DFT (LDA) run on hexagonal WN (#186) finished: lattice parameter along the a axis = 2.870 Å, D_calc = 14.56 g cm⁻³ [expt.: WN (phase not stated): density = 15940 kg/m³]
DFT-PBEsol run on Na3Li3Cl4I2 (P2/m), neutral Na vacancy (next to 3 Cl and 3 I), 24-atom cell (remark: doubtful: the moment doesn't fit the electron count, so bands are partly filled on this k-mesh) finished: total spin magnetic moment of the cell = 0.556 Bohr magnetons, maximum atom-resolved spin moment = 0.089 Bohr magnetons